{"formula": "SiH₂OCH(CH₂N(CH₃)₂)(CH₃) on Ni(111)", "xc": "rev-vdW-DF2", "shortest N–Ni bond length between adsorbate and surface [angstrom]": 2.23, "shortest Si–Ni bond length between adsorbate and surface [angstrom]": 2.17, "shortest H–Ni bond length between adsorbate and surface [angstrom]": 1.57, "max. C-C bond length (adsorbate) [angstrom]": 1.54, "longest C-N bond length in the adsorbate [angstrom]": 1.49, "length of the C–O bond in the adsorbed state [angstrom]": 1.45}